Computed values

According to WC, Ba2InTe4 (P21/m) has a density of states N(E) averaged over approximately E_F ± 0.4 eV of 0.093 states/eV per atom. According to WC, MgAlGaHfO6 (R3) has a m_e* of 0.41 m0. According to PET-OMAD-S+D3(BJ) (machine-learned potential), C12H10N2Te2 (P1) (at 4.5 GPa) has a volume of 9.1 Å3/atom. At the DFT-PBEsol level, ordered Hf0.5Ti0.5Ir3 (Fm-3m) shows an enthalpy of formation of -0.76 eV per atom. At the DFT-r2SCAN level, Co4Al3 (I4/mmm) shows a calculated energy band gap of 0.00 eV. According to DFT-r2SCAN, Au2CdPbS3Te (Cm) (on the lattice of Ag2CdPbS3Te) (remark: doubtful: a control may not isolate what it is meant to, or may not be quite as described) has a bulk modulus B of 32 GPa. According to BEEF-vdW, CrRuFe2 (P4/mmm) (+1.6% uniaxial strain along [110]) (remark: doubtful) has a volume of 12.5 Å3/atom. At the DFT-r2SCAN level, Au3BiO6 (Cmmm) shows a calculated energy band gap of 0.00 eV. At the WC level, SiPd2 (I4/mmm) (+2.25% shear strain between [100] and [001]) (remark: doubtful) shows an average electron speed at the Fermi level of 7.943 10⁵ m/s. At the MACE-MPA-0 (machine-learned potential) level, Ta2IrGe2 (P4/mbm) shows a lowest optical phonon frequency at Γ (imaginary shown as negative) of 31.09 1/cm. According to PBEsol+DMFT, FeCo4Ni2 (R3m) has a highest long-lived on-site d-electron moment in the paramagnetic (PM) phase of 1.274 Bohr magnetons, a maximum short-time (τ = 0) d-shell moment of 2.177 Bohr magnetons and a ratio of the quasiparticle effective mass to the band mass of 2.204. At the DFT-HSE06 level, SiAs2O7 (P63/m) shows a volume of 13.0 Å3/atom. According to rSCAN, InAl2 (P-3m1) (-3% biaxial strain in the (0001) plane, other dimensions held) has a density of states N(E) averaged over approximately E_F ± 0.2 eV of 0.392 states/eV per atom and an average electron speed at the Fermi level of 13.29 10⁵ m/s. According to DFT-HSE06, KNiO6I (P312) (+2.4% uniaxial strain along [0001], other dimensions held) has a strong-absorption onset (α = 10 μm⁻¹) of 3.287 eV, an optical reflectance for 589 nm light of 12.90 %, an optical constant n at 589 nm of 2.121, an extinction coefficient κ (λ = 589 nm) of 0.000, an optical constant n at 193 nm of 1.492 and an extinction coefficient κ (λ = 193 nm) of 1.101. According to PBEsol+DMFT, zincblende cobalt mononitride (+2% biaxial strain in the (110) plane, other dimensions held) has a highest long-lived on-site d-electron moment in the paramagnetic (PM) phase of 0.359 Bohr magnetons, a maximum short-time (τ = 0) d-shell moment of 1.682 Bohr magnetons and a ratio of the quasiparticle effective mass to the band mass of 1.543. According to DFT-r2SCAN, SrCuMnGe2 (I-4m2) (+2% uniaxial strain along [001]) has a density of states N(E) averaged over approximately E_F ± 0.2 eV of 0.252 states/eV per atom, a spin polarization near the Fermi level of 35.64 %, a largest atomic spin magnetic moment of 3.930 Bohr magnetons, an atomic orbital magnetic moment (most magnetic element) of 0.012 Bohr magnetons, an E_strain of 2.443 meV/atom and a uniaxial tensile stress (negative in compression) of 1.953 GPa. At the DFT (LDA) level, CsCl-type lanthanum antimonide shows a density of states N(E) averaged over approximately E_F ± 0.2 eV of 0.825 states/eV per atom and an average electron speed at the Fermi level of 3.467 10⁵ m/s. At the DFT-HSE06 level, D022 vanadium trialuminide (+1% biaxial strain in the (110) plane) shows a volume of 14.6 Å3/atom. At the PET-OMat-S+D3(BJ) (machine-learned potential) level, Ca4Sn2S3O5 (Pm) (+1% biaxial strain in the (001) plane) shows a volume of 17.6 Å3/atom. According to SCAN, Co7Al (Fm-3m) (+1.6% biaxial strain in the (001) plane) has a net spin moment of 1.39 Bohr magnetons per atom. At the r2SCAN+SOC level, Sc4ZrAg (P4/mmm) shows a volume of 23.1 Å3/atom. According to GLLB-SC, Ga4TiO8 (C2/m) (at 2 GPa) has a calculated minimum vertical band gap of 4.842 eV. According to PET-OMAD-S (machine-learned potential), aluminum selenide (Al2Se3) (I41md) has a C44 of 19.92 GPa, a Poisson's ratio from the Hill-averaged bulk and shear moduli of 0.213, a polycrystalline P-wave velocity of 3.786 km/s, a polycrystalline transverse sound velocity of 2.287 km/s and a Debye characteristic temperature from elastic data of 250.0 K. According to DFT-r2SCAN, Ti6In2N (P-3m1) (at 3 GPa) has a volume of 15.9 Å3/atom.